low-density a-InGaZnO4 model with ρ = 4.75 g·cm⁻³, O atom (bonded to 3 In; 3.88 Å from the defect) at an O vacancy holding two H (charge 0; as two H on metals; the missing O was bonded to 2 In and 1 Ga; nearest metals Ga at 1.9 Å, In at 2.3 Å, In at 2.3 Å, In at 3.5 Å and Zn at 4.0 Å) by DFT-r2SCAN (remark: not checked against measurements; a learned potential made the glass; with the core hole its sign may differ) -> initial-state O 1s binding-energy shift (relative to its element's mean in the defect-free film) -0.36 eV, initial-state O 1s binding-energy shift (relative to the same atom without the defect) 0.10 eV
Ge–O scission by HF2⁻(aq) in the Ge(OH)2F-OSiH3 cluster representing the oxide of SiGe, 1 M etchant, 3 more waters treated explicitly, associative channel by ωB97M-V/SMD//B3LYP-D4 (remark: this method missed its lab check) -> Gibbs energy of the reactant complex relative to the separated reactants (25 °C) 9.1 kJ/mol, Gibbs energy of the first transition state relative to the separated reactants (Ge-F forms, 25 °C) 14.2 kJ/mol, Gibbs energy of the first intermediate relative to the separated reactants (adduct, 25 °C) -17.9 kJ/mol, Gibbs energy of the second transition state relative to the separated reactants (Ge-F forms and H transfer, 25 °C) 13.1 kJ/mol, Gibbs energy of the second intermediate relative to the separated reactants (adduct, 25 °C) -0.7 kJ/mol, Gibbs energy of the third intermediate relative to the separated reactants (adduct, 25 °C) -12.3 kJ/mol
dissociation of adsorbed CpH into adsorbed Cp and H on Ru(0001) by harmonic transition-state theory on r2SCAN+rVV10//rev-vdW-DF2 (remark: the same calculation in rev-vdW-DF2 missed its lab check on barriers) -> log10 of the forward rate constant in s⁻¹ (200 °C) 11.3, log10 of the forward rate constant in s⁻¹ (300 °C) 11.7, log10 of the forward rate constant in s⁻¹ (400 °C) 12.0, log10 of the backward rate constant in s⁻¹ (300 °C, per site at unit coverages) 3.9, log10 of the reaction probability per collision from the gas (300 °C) 0.0
α-cristobalite SiO2(101) surface with 4.9 single silanol groups per nm², band of the Si-O stretch of O bonded to Hf and Si (one mode per cell) at the reacting site after the step O-H* + Hf(OMe)4 → O-Hf(OMe)3* + MeOH, in-plane cell area of 1.6 nm² by DFT-PBEsol (remark: not checked against measurements; the product may have lower forms) -> infrared intensity (per cell, field normal to the surface) 520 km/mol
α-aluminum(III) oxide [R-3c, rhombohedral], P_{O} center, q = -1, defect density 1×10²⁰ cm⁻³, without phonon-carrier scattering by r2SCAN + T-matrix and Boltzmann transport (remark: this method missed its lab check on dopants that give free carriers; the defect's scattering is probably a little low) -> lattice thermal conductivity at 300 K (perpendicular to c) 28.8 W/(m K), lattice thermal conductivity at 300 K (along c) 29.7 W/(m K)
the reaction HCOOH* → COOH* + H* on Mo(110) precovered with 8.9 Cl per nm², 1.12 nm² cell by harmonic transition-state theory on optB88-vdW//rev-vdW-DF2 (remark: the same calculation in rev-vdW-DF2 missed its lab check on clean surfaces' barriers; the layer rearranges into a higher form than its reference, and a lower one may exist) -> log10 of the forward rate constant in s⁻¹ (200 °C) -2.9, log10 of the forward rate constant in s⁻¹ (300 °C) -0.7, log10 of the forward rate constant in s⁻¹ (400 °C) 0.9, log10 of the backward rate constant in s⁻¹ (300 °C, per site at unit coverages) 4.4, log10 of the reaction probability per collision from the gas (300 °C, if the layer doesn't block it) -13.3
amorphous HfO2 surface with an OH density of 6.7 nm⁻², reaction Hf(NMe2)4 → HfC8H24N4(H)* (in which the surface's O-H bond parts, with what it took from the surface in brackets; Hf(NMe2)4 = tetrakis(dimethylamido)hafnium) at a full inhibitor layer of benzenethiol (bound by PhSH + OH* → C6H5S* + H2O; 4.2 per nm²), less one molecule per cell,, surface cell area 1.19 nm², p = 10 Pa by transition-state theory on ωB97M-V//r2SCAN+rVV10 (remark: not checked against measurements; an unconfirmed saddle; one patch of a glass that a learned potential made; with estimated vibrations) -> log10 of the rate constant of the reaction from the adsorbed state in s⁻¹ (250 °C) 9.2
O vacancy near the interface of HfO2/SiO2 on Si(110), 0.6 Å into the amorphous SiO2 from interface 2, the first interface of SiO2 with HfO2, at a site bonded to 2 Hf + 1 Si by TASK (remark: one site in one model; not converged with the cell's size; the same calculation in HSE06 missed its lab check) -> effective correlation energy U (charge +1) -0.97 eV
Σ3(22-1)/(001)[1-10] asymmetric tilt GB in diamond cubic Si by DFT-r2SCAN -> shortest Si-Si distance 2.31 Å
the aqueous cleavage of the Si-O bond of Si(OH)2-O in the ring Si(OH)2O(SiH2O) (a cluster model of strained SiO2) by H3PO4, 3 further explicit waters, etchant at 1 mol/L, associative path by PBE0-D3(BJ)/SMD//B3LYP-D4 (remark: this method missed its lab check) -> Gibbs energy barrier at 25 °C (largest rise from the reactants or any minimum reached first) 27.2 kJ/mol, log10 of the Eyring rate per bond in s⁻¹ (25 °C, 1 mol/L of etchant) 8.0
CH3N(C)CH2(a) → CH3NC(a) + CH2(a) on the iridium (111) surface by rev-vdW-DF2 (remark: the barrier may be too low, as DFT didn't follow the whole path) -> N-C distance in the transition state (breaking bond) 2.42 Å, magnitude of the transition state's imaginary frequency (rigid slab) 72 cm-1, net Bader charge on the adsorbate in the transition state -0.37 e, zero-point correction to the forward barrier -0.13 eV
Al-doped rutile TiO2 with 1 Al replacing Ti and 1 interstitial Li per 16 formula units, lowest-energy config. found, stress = 0, SG Cm, ideal rutile axes, a ≤ b by r2SCAN+rVV10 (remark: this method missed its lab check; the rutile cell can't hold a distortion that may lower it; undoped rutile TiO2 comes out much too soft) -> soft-mode frequency along a 107 cm-1, soft-mode frequency along b 89 cm-1, soft-mode frequency along c 96 cm-1, soft-mode share of the ionic permittivity along a 0.10, soft-mode share of the ionic permittivity along b 0.17, soft-mode share of the ionic permittivity along c 0.23
hydrogenated amorphous SiCN with 39 atomic percent hydrogen (simulated as Si36N22C28H54), reaction Si-N + H2S → Si-SH + H-N of one molecule with one Si-N bond, for one typical Si–N bond of length 1.75 Å, Si bound to 1 N and 3 C, departing N bound to 3 Si, Si–N–Si angles of 119° and 143° to this bond by r2SCAN on r2SCAN+rVV10 geometries (remark: not checked against measurements; the glass is a bond-switching model) -> energy of the molecule beside the bond before it reacts (relative to the free gas and the empty glass) 0.11 eV
magnesium monoxide (MgO) [Fm-3m, cubic], V_{O}–B_{Mg} center, charge state +3, Cs symmetry by HSE06 at r2SCAN's lattice -> mean distance from B to 3 O neighbours (for the defect's B) 1.398 Å
clean TiN(100) surface, reaction [C2H3O2]* + MoCl5 → Cl* + [C2H3O2]MoCl4* at a full inhibitor layer of acetic acid (bound by AcOH → C2H3O2* + ½ H2; 5.6 per nm²), surface cell area 1.78 nm², p = 10 Pa by transition-state theory on optB88-vdW//r2SCAN+rVV10 (remark: not checked against measurements; each molecule is taken to wait as the bound ion; from a constrained structure, not a true saddle; its electronic state is in doubt; with estimated vibrations) -> log10 of the reverse rate constant in s⁻¹ (400 °C) 10.0
zinc blende Si0.5Ge0.5, Cr_{Si} center, ordered phase of the alloy, minimum-energy defect configuration at each q by DFT-r2SCAN (remark: not checked against measurements) -> relaxation volume (charge -1, Fermi level at the valence band top) 4.5 Å³, relaxation volume (charge -1, Fermi level at the conduction band bottom) 7.3 Å³, slope of the formation energy with tensile biaxial strain in the (001) plane (charge -1, Fermi level at the valence band top, minimum over orientations) -72 meV/%, slope of the formation energy with tensile biaxial strain in the (001) plane (charge -1, Fermi level at the valence band top, maximum over orientations) -10 meV/%, slope of the formation energy with tensile strain under uniaxial stress along [110] (charge -1, Fermi level at the valence band top, minimum over orientations) -79 meV/%, slope of the formation energy with tensile strain under uniaxial stress along [110] (charge -1, Fermi level at the valence band top, maximum over orientations) 10 meV/%
c-diindium trioxide, N_{i} center, charge +1, spin 1, about C1 symmetry, nucleus: N with 1 O at 1.25 Å and 3 In at 2.25 to 2.42 Å, part of the defect and with the most spin by DD-PBE0 on HSE06 geometries -> isotropic ¹⁴N hyperfine coupling a 16.6 MHz, axial ¹⁴N hyperfine coupling b (A∥ = a + 2b) -16.2 MHz, quadrupole coupling eQVzz/h of ¹⁴N 1.79 MHz, net spin on the atom (in its Voronoi cell) 1.125 electrons
gaseous OsMe2⁻, quartet, anion of: dimethylosmium by ωB97X-D3(BJ) -> Os-C distance (center to ligand) 2.159 Å, C-Os-C angle 178 degrees
zinc blende gallium monophosphide, H_{i} center, ground-state structure at each charge state q by DFT-r2SCAN (remark: not checked against measurements) -> lowest principal value of the elastic dipole (positive if it expands the crystal) (charge +1, Fermi level at the valence band top) 4.8 eV, middle principal value of the elastic dipole (positive if it expands the crystal) (charge +1, Fermi level at the valence band top) 4.8 eV, highest principal value of the elastic dipole (positive if it expands the crystal) (charge +1, Fermi level at the valence band top) 9.6 eV
B-ditantalum pentoxide, Ca_{Ta} center by DFT-r2SCAN -> Bader charge of the Ca atom (defect charge -1) 1.60 e, Bader charge of the Ca atom (defect charge -3) 1.59 e
the reaction CH3CHCHCH2* → CH2CHCHCH2* + H* on Rh(111) by RPBE//rev-vdW-DF2 -> activation barrier from the adsorbed reactant 0.66 eV
carborundum (SiC) [F-43m, cubic], Hf substituting for Si at an extrinsic stacking fault (ESF) on (111), q = 0 by PBEsol on r2SCAN geometries (remark: not checked against measurements) -> segregation energy (on the site nearest the fault plane, negative if bound) -0.150 eV
unsupported (100) nanosheet comprising 8 cationic layers of t-ZrO2 (P42/nmc), indexed with a = 3.6 Å, b = 3.6 Å, c = 5.2 Å, (2×1) surface cell, unpassivated by one-shot HSE06 on r2SCAN+rVV10 orbitals and geometries (remark: not checked against measurements; the film left that phase as it relaxed, and what it became depends on the search) -> excess energy per surface area (mean of both faces, relative to the crystal) 1.164 J/m², energy relative to the bulk monoclinic (P21/c) phase 436.5 meV per cation
gaseous TiCl2(OPh), name: dichloro(phenoxo)titanium by ωB97M-V//ωB97X-D3(BJ) (remark: not checked against measurements; a ground state's spin is unsure) -> adiabatic ionization energy 8.29 eV